First-principles data

Hf2TaNi [P4/mmm, no. 123]; DFT (r2SCAN); N(EF) with SOC: 0.65 per eV per atom; E_coh (SOC): 6.20 eV atom⁻¹
Ta2Mn [I4/mmm, no. 139]; DFT (r2SCAN); N(EF) with SOC: 0.34 per eV per atom; E_coh (SOC): 6.17 eV atom⁻¹
Ca4Sb2N [I4/mmm, no. 139]; r2SCAN+rVV10; N(EF) with SOC: 0.42 per eV per atom
Pd2PtSn2 [Cmc21, no. 36]; DFT (r2SCAN); N(EF) with SOC: 0.34 per eV per atom
Y6SbP3Se2 [C2/m, no. 12]; DFT (r2SCAN); N(EF) with SOC: 0.31 per eV per atom
Fe2CoPt3 [Cmmm, no. 65]; DFT (r2SCAN); N(EF) with SOC: 0.65 per eV per atom; E_coh (SOC): 5.15 eV atom⁻¹
Cu2Au8Al [C2/m, no. 12]; DFT (r2SCAN); N(EF) with SOC: 0.28 per eV per atom
In4SbTe3 [I4/mmm]; r2SCAN+rVV10; N(EF) with SOC: 0.34 per eV per atom
Tl2AcNp3O12 [R-3m, no. 166]; DFT (r2SCAN); N(EF) with SOC: 0.60 per eV per atom
Co4Ni7Pt [P-1, no. 2]; DFT (r2SCAN); N(EF) with SOC: 0.85 per eV per atom; E_coh (SOC): 4.66 eV atom⁻¹
Rh4Zn3Sn [R-3m, no. 166]; DFT (r2SCAN); N(EF) with SOC: 0.30 per eV per atom
HgInBr [P4/nmm, no. 129]; r2SCAN+rVV10; N(EF) with SOC: 0.12 per eV per atom
HfVZn4 [F-43m, no. 216]; DFT (r2SCAN); N(EF) with SOC: 0.36 per eV per atom; E_coh (SOC): 2.99 eV atom⁻¹
Sr2ZnBi5 [I4mm, no. 107]; r2SCAN+rVV10; N(EF) with SOC: 0.57 per eV per atom
PdAu2In4 [R-3m, no. 166]; DFT (r2SCAN); N(EF) with SOC: 0.38 per eV per atom
Pd6Cu2Au [Fmmm, no. 69]; DFT (r2SCAN); N(EF) with SOC: 0.92 per eV per atom